DFT results

A neutral Ga interstitial in Pt2GaSi (P21/m) (32-atom cell) was studied in HSE12s, where its DOS near EF (about ±0.4 eV) equals 0.177 states/eV per atom. Pt_Au in CuAu I (1 in 16) was studied in sX-LDA, where its DOS near EF (about ±0.4 eV) equals 0.182 states/eV per atom. GaAlPt4 (Pmc2_1) was studied in HSE06 hybrid DFT, where its DOS near EF (about ±0.4 eV) equals 0.305 states/eV per atom. Au_Ni in InAgNi4 (F-43m) (1 in 16) was studied in HISS (remark: not the ground state; doubtful), where its DOS near EF (about ±0.4 eV) equals 0.559 states/eV per atom. A neutral O interstitial in VCr3 (P4/mmm) (32-atom cell) was studied in DFT-LDA, where its DOS near EF (about ±0.4 eV) equals 0.688 states/eV per atom. Within r2SCAN meta-GGA, Ta_In (6-fold site) in In3Ni2 (P-3m1) (1 in 18) is found to have a DOS near EF (about ±0.4 eV) of 0.362 states/eV per atom. Within optPBE-vdW, Mg_i (q = 0) in Ga9La3Mg2 (C2/m) (28-atom cell) is found to have a DOS near EF (about ±0.4 eV) of 0.348 states/eV per atom. Ti2NbGe2 (P4/mbm) was studied in vdW-DF-cx, where its DOS near EF (about ±0.4 eV) equals 0.558 states/eV per atom. La5As4S (Fmmm) was studied in r2SCAN meta-GGA, where its DOS near EF (about ±0.4 eV) equals 0.240 states/eV per atom. Within rev-vdW-DF2, SrPdRhGe2 (P4/nmm) is found to have a DOS near EF (about ±0.4 eV) of 0.449 states/eV per atom. Within DFT (PBEsol), Ti3CuPt2 (P4/mmm) is found to have a DOS near EF (about ±0.4 eV) of 1.090 states/eV per atom, a Hill shear modulus of 75.22 GPa, a polycrystalline Young's modulus (Hill) of 199.2 GPa, a c11 of 283.4 GPa, a c12 of 123.0 GPa and a c13 of 154.8 GPa. Si_C in Sc4C2SSe (P-6m2) (1 in 8) was studied in N12, where its DOS near EF (about ±0.4 eV) equals 0.168 states/eV per atom. Within vdW-DF2, AlV5 (Cmmm) is found to have a DOS near EF (about ±0.4 eV) of 1.232 states/eV per atom. Mo_Zr (8-fold site) in Pt3Zr5 (P6_3/mcm) (1 in 20) was studied in r2SCAN meta-GGA, where its DOS near EF (about ±0.4 eV) equals 0.878 states/eV per atom. Ni6W7 (R-3m) was studied in r²SCAN+rVV10, where its DOS near EF (about ±0.4 eV) equals 0.912 states/eV per atom. A neutral Hf vacancy in HfSnS2 (R-3m) (36-atom cell) was studied in HSE12s, where its DOS near EF (about ±0.4 eV) equals 0.298 states/eV per atom.